{"compound": "HfO2", "space_group": "Pca21", "system": "N on O's site, on the O site with 3 Hf neighbours at a mean 2.10 Å, net spin 0 μB at charge +3 and 1 μB at charge +2", "method": "DD-r2SCAN", "remark": "it has rearranged away from the named sites; a lower electronic state was found; such values missed their lab check", "photon energy of vertical emission on electron capture at charge +3, if radiative [eV]": 0.97, "vertical absorption energy for exciting a valence band electron to the defect at charge +3 [eV]": 5.91}